Formula; System; Method; Remark; O 1s BE shift (initial state only) vs. mean O BE of the defect-free film [eV]; O 1s binding energy shift in the initial-state approximation, relative to the same atom without the defect [eV]
a-InGaZnO₄ cooled at a rate of 3 × 10¹² K/s; "O atom (bonded to 1 Ga and 2 Zn; 3.63 Å from the defect) at an O vacancy holding two H (charge +2; as one H on metal and a hydroxyl; the missing O was bonded to 3 In and 1 Zn; nearest metals In at 2.1 Å, In at 2.1 Å, In at 2.6 Å, Zn at 2.7 Å and Ga at 3.2 Å)"; r2SCAN; "not checked against measurements; a learned potential made the glass; without the cell's charged background, about 0.2 eV higher per unit of positive charge; with the core hole its sign may differ"; -0.23; 0.07